DFT results

## orthorhombic CaMg$_2$Rh (Pnma)
r²SCAN results
high-energy cut-off of the phonon spectrum: 37 meV